DFT results

* a-InGaZnO<sub>4</sub> (cooling rate 3 K/ps), In atom (with a share of the trapped electrons; neighbours O at 2.10, 2.10, 2.14, 2.29 and 2.32 Å; nearest metal Ga at 2.99 Å; 2.0 Å from the defect) at an O vacancy (charge 0; the missing O was bonded to 3 In and 1 Zn; nearest metals In at 1.4 Å, In at 2.0 Å, In at 2.7 Å, Zn at 2.7 Å and Ga at 3.1 Å): r2SCAN (remark: a learned potential made the glass; it may ionize in a larger cell) gain ΔN<sub>s</sub> in sphere-integrated s-state occupation, referenced to the same atom in the defect-free system 0.05